Compound  Symmetry  Theory  Result
La6Mg5Sn  Cmmm  r²SCAN  La 5d orbital occupancy per atom 2.6; band center ε_5d − EF of occupied La states -1.18 eV; La 4f orbital occupancy per atom 0.1; band center ε_4f − EF of occupied La states -0.71 eV; Sn 5s orbital occupancy per atom 1.4; band center ε_5s − EF of occupied Sn states -7.14 eV
LaCeVN4  Cmcm, orthorhombic  r²SCAN  Ce 4f orbital occupancy per atom 1.0; band center ε_4f − EF of occupied Ce states -1.27 eV; V 3d orbital occupancy per atom 3.1; band center ε_3d − EF of occupied V states -3.79 eV; N 2p orbital occupancy per atom 3.9; band center ε_2p − EF of occupied N states -2.69 eV
CaTh(PO4)2  P-1, triclinic  r²SCAN  O 2p orbital occupancy per atom 5.0; DOS-weighted average of E − E_VBM over occupied O 2p states -2.56 eV
LiBaB9O15  R3c, rhombohedral  r²SCAN  Ba 5p orbital occupancy per atom 6.0; DOS-weighted average of E − E_VBM over occupied Ba 5p states -9.92 eV; B 2p orbital occupancy per atom 1.1; DOS-weighted average of E − E_VBM over occupied B 2p states -4.79 eV; O 2p orbital occupancy per atom 4.9; DOS-weighted average of E − E_VBM over occupied O 2p states -2.92 eV
C12H22N2O3S  Pc, monoclinic  r2SCAN+rVV10  N 2p orbital occupancy per atom 3.7; DOS-weighted average of E − E_VBM over occupied N 2p states -6.48 eV; S 3p orbital occupancy per atom 1.5; DOS-weighted average of E − E_VBM over occupied S 3p states -7.26 eV
Rh2AuIn2  P4/mbm, tetragonal  r²SCAN  Rh 4d orbital occupancy per atom 8.5; band center ε_4d − EF of occupied Rh states -2.20 eV; Au 5d orbital occupancy per atom 9.7; band center ε_5d − EF of occupied Au states -4.07 eV; In 5s orbital occupancy per atom 1.1; band center ε_5s − EF of occupied In states -6.25 eV
TaW3  Cm, monoclinic  r²SCAN  Ta 5d orbital occupancy per atom 4.0; band center ε_5d − EF of occupied Ta states -2.43 eV; W 5d orbital occupancy per atom 4.9; band center ε_5d − EF of occupied W states -2.65 eV
Pd4Zn5Al  C2/m, monoclinic  r²SCAN  Pd 4d orbital occupancy per atom 9.5; band center ε_4d − EF of occupied Pd states -3.50 eV; Zn 3d orbital occupancy per atom 10; band center ε_3d − EF of occupied Zn states -7.67 eV; Al 3p orbital occupancy per atom 2.8; band center ε_3p − EF of occupied Al states -3.92 eV
TaRuIrZn  F-43m, cubic  r²SCAN  Ta 5d orbital occupancy per atom 3.9; band center ε_5d − EF of occupied Ta states -4.07 eV; Ru 4d orbital occupancy per atom 7.5; band center ε_4d − EF of occupied Ru states -3.13 eV; Ir 5d orbital occupancy per atom 8.1; band center ε_5d − EF of occupied Ir states -4.04 eV
Li4PdIrO6  C2, monoclinic  r²SCAN  Pd 4d orbital occupancy per atom 8.0; DOS-weighted average of E − E_VBM over occupied Pd 4d states -4.51 eV; Ir 5d orbital occupancy per atom 6.7; DOS-weighted average of E − E_VBM over occupied Ir 5d states -3.59 eV; O 2p orbital occupancy per atom 5.0; DOS-weighted average of E − E_VBM over occupied O 2p states -4.06 eV
Ca2Pd4Sn3  Cmce, orthorhombic  r²SCAN  Pd 4d orbital occupancy per atom 9.4; band center ε_4d − EF of occupied Pd states -3.24 eV; Sn 5s orbital occupancy per atom 1.5; band center ε_5s − EF of occupied Sn states -7.68 eV; Sn 5p orbital occupancy per atom 3.0; band center ε_5p − EF of occupied Sn states -3.09 eV
Eu2GaO3F  P4/nmm  r²SCAN  Eu 5d orbital occupancy per atom 0.8; band center ε_5d − EF of occupied Eu states -6.23 eV; Eu 4f orbital occupancy per atom 6.9; band center ε_4f − EF of occupied Eu states -0.21 eV; Ga 4s orbital occupancy per atom 0.5; band center ε_4s − EF of occupied Ga states -9.55 eV
Cs2LiFe(CN)6  Fm-3m, cubic  r²SCAN  N 2p orbital occupancy per atom 3.6; DOS-weighted average of E − E_VBM over occupied N 2p states -2.84 eV
Rb2BaCdF6  P2_1/c, monoclinic  r²SCAN  Rb 4p orbital occupancy per atom 6.0; DOS-weighted average of E − E_VBM over occupied Rb 4p states -7.71 eV; Ba 5p orbital occupancy per atom 5.9; DOS-weighted average of E − E_VBM over occupied Ba 5p states -9.07 eV; Cd 4d orbital occupancy per atom 10; DOS-weighted average of E − E_VBM over occupied Cd 4d states -4.60 eV
Pt2Sb  Cmc2_1, orthorhombic  r²SCAN  Pt 5d orbital occupancy per atom 9.0; band center ε_5d − EF of occupied Pt states -3.41 eV; Sb 5s orbital occupancy per atom 1.7; band center ε_5s − EF of occupied Sb states -9.85 eV; Sb 5p orbital occupancy per atom 3.1; band center ε_5p − EF of occupied Sb states -4.50 eV
Ti2At3Cl3  P-62m, hexagonal  r2SCAN+rVV10  Ti 3d orbital occupancy per atom 2.6; DOS-weighted average of E − E_VBM over occupied Ti 3d states -2.78 eV; At 6p orbital occupancy per atom 5.2; DOS-weighted average of E − E_VBM over occupied At 6p states -2.53 eV; Cl 3p orbital occupancy per atom 5.4; DOS-weighted average of E − E_VBM over occupied Cl 3p states -4.54 eV
Mg4In7Sn  P-1, triclinic  r²SCAN  In 5s orbital occupancy per atom 1.4; band center ε_5s − EF of occupied In states -5.02 eV; In 5p orbital occupancy per atom 2.3; band center ε_5p − EF of occupied In states -3.36 eV; Sn 5s orbital occupancy per atom 1.6; band center ε_5s − EF of occupied Sn states -6.66 eV
Ca2MgAg  P4/mmm, tetragonal  r²SCAN  Ag 4d orbital occupancy per atom 9.9; band center ε_4d − EF of occupied Ag states -4.92 eV
C28H18N4O8Zn2  P-1, triclinic  r2SCAN+rVV10  N 2p orbital occupancy per atom 3.5; DOS-weighted average of E − E_VBM over occupied N 2p states -5.23 eV; H 1s orbital occupancy per atom 0.7; DOS-weighted average of E − E_VBM over occupied H 1s states -5.85 eV; Zn 3d orbital occupancy per atom 9.9; DOS-weighted average of E − E_VBM over occupied Zn 3d states -4.29 eV
AgMnCr4S8  F-43m, cubic  r²SCAN  S 3p orbital occupancy per atom 4.7; band center ε_3p − EF of occupied S states -3.19 eV
Ca3(SeO4)(TeO3)2  P2_1, monoclinic  r²SCAN  O 2p orbital occupancy per atom 5.1; DOS-weighted average of E − E_VBM over occupied O 2p states -2.12 eV
C8H6AgN3  P21/c  r2SCAN+rVV10  Ag 4d orbital occupancy per atom 9.8; DOS-weighted average of E − E_VBM over occupied Ag 4d states -2.46 eV; C 2p orbital occupancy per atom 2.7; DOS-weighted average of E − E_VBM over occupied C 2p states -5.71 eV; N 2p orbital occupancy per atom 3.7; DOS-weighted average of E − E_VBM over occupied N 2p states -4.73 eV
MgHf2Co2  P4/mbm, tetragonal  r²SCAN  Hf 5d orbital occupancy per atom 3.3; band center ε_5d − EF of occupied Hf states -2.25 eV; Co 3d orbital occupancy per atom 7.9; band center ε_3d − EF of occupied Co states -1.87 eV
TlRhUSe3  Cmcm, orthorhombic  r2SCAN+rVV10  Tl 6s orbital occupancy per atom 1.9; band center ε_6s − EF of occupied Tl states -5.01 eV; Tl 6p orbital occupancy per atom 1.0; Rh 4d orbital occupancy per atom 8.1; band center ε_4d − EF of occupied Rh states -2.40 eV; U 6d orbital occupancy per atom 2.8